Simulation summary

- iridium monoboride (IrB), (100) film, ~8 Å thick: LDA work function 5.46 eV
- (100)-oriented AgPtSc surface [No. 129], 8.7-Å-thick slab: r2SCAN work function 3.76 eV